Simulation summary

K4Ti2(PO4)F9 (P21/c) / r2SCAN / formation energy: -3.28 eV/atom
InTeBr (P21/c) / r²SCAN+rVV10 / formation energy: -0.69 eV/atom
NbAu2 (P6/mmm) / r2SCAN / formation energy: -0.17 eV/atom
KMgH3 (Pm-3m) / r2SCAN / formation energy: -0.36 eV/atom
Pt2O3Cl2 (I41) / r2SCAN / formation energy: -0.54 eV/atom
Hf2Ga (I4/mcm) / r²SCAN+rVV10 / formation energy: -0.48 eV/atom
Ca2NdMg4Ge4 (Immm) / r2SCAN / formation energy: -0.61 eV/atom
Li4PbS4 (I-42m) / r²SCAN+rVV10 / formation energy: -0.92 eV/atom
TlBi(PO4)2 (I-4) / r²SCAN+rVV10 / formation energy: -1.95 eV/atom
Pb5O4I2 (C2/m) / r²SCAN+rVV10 / formation energy: -1.13 eV/atom
Au6In3Pb (P-3m1) / r²SCAN+rVV10 / formation energy: -0.14 eV/atom
Th5N6H2 (R-3m) / r²SCAN+rVV10 / formation energy: -1.69 eV/atom
Ta3BeB5 (P-62m) / r2SCAN / formation energy: -0.72 eV/atom
UAl2Si2 (Cmmm) / r2SCAN / formation energy: -0.21 eV/atom
Sr3PO4N (Cc) / r2SCAN / formation energy: -2.70 eV/atom
TbCo2P2 (I4/mmm) / r2SCAN / formation energy: -1.04 eV/atom
RbBa3(N3)Te3 (P2/m) / r2SCAN / formation energy: -1.33 eV/atom
Rb2H2TeO5 (P-1) / r2SCAN / formation energy: -1.40 eV/atom
wurtzite CdSe (P63mc) / r2SCAN / formation energy: -0.77 eV/atom [experiment: formation enthalpy = -136 kJ/mol (hexagonal)]
CdZrMo2S6 (P63/mcm) / r2SCAN / formation energy: -1.10 eV/atom
Cu8Sn2S9 (P1) / r2SCAN / formation energy: -0.37 eV/atom
Na2ThH6 (P-62m) / r2SCAN / formation energy: -0.41 eV/atom
orthorhombic PdGe / r²SCAN+rVV10 / formation energy: -0.43 eV/atom
NaLi2Au2 (P4/mbm) / LDA / formation energy: -0.44 eV/atom
NaNbB2O6 (Cc) / r2SCAN / formation energy: -2.63 eV/atom
ordered CsI0.5Cl0.5 (I4/mmm) / r²SCAN+rVV10 / formation energy: -2.02 eV/atom
K7CuSc8Cl16F16 (Fmm2) / r2SCAN / formation energy: -3.12 eV/atom
AuPbGe (P63mc) / r²SCAN+rVV10 / formation energy: 0.06 eV/atom
RbH (Pm-3m) / r2SCAN / formation energy: -0.22 eV/atom [experiment: RbH (rock-salt, Fm-3m): formation enthalpy = -12 kcal/mol (298 K)]
Y2Ru2Al (P4/mbm) / r2SCAN / formation energy: -0.46 eV/atom
LiPO3 (R3c) / r2SCAN / formation energy: -1.99 eV/atom [experiment: LiPO3 (monoclinic, P2/c): formation enthalpy = -1254.8 kJ/mol (298 K)]
LaPt2B2C (I4/mmm) / r2SCAN / formation energy: -0.72 eV/atom